crystal  symmetry  functional  average atomic basin volume of barium from Bader analysis [Å^3]  average atomic basin volume of rhodium from Bader analysis [Å^3]  average atomic basin volume of oxygen from Bader analysis [Å^3]
Ba₄RhO₆  I4/mmm, #139  r²SCAN  23.9  10.6  14.4